First-principles data

- Fe4Co4C in I4/mmm, (112) surface: r²SCAN work function 4.44 eV
- B1 Ni6 Si2(10-10) in P-62m, no. 189, no spin: r²SCAN work function 5.02 eV
- InSn3Sb in Imma, (105) surface: r2SCAN+rVV10 work function 4.49 eV
- CaNi2 in P6/mmm, (11-23) surface, no spin: r²SCAN work function 3.27 eV
- Be1 Fe4 Si1 V2(111) in P4/mmm, no. 123, no spin: r²SCAN work function 4.19 eV
- Co6 Mn1 Sc4 Si1(01-12) in P-3m1, no. 164: r2SCAN+rVV10 work function 3.44 eV
- N2 Ti3(11-26) in R-3c, no. 167: r²SCAN work function 3.20 eV
- VCoRuSi in P4/nmm, (112) surface: r²SCAN work function 4.53 eV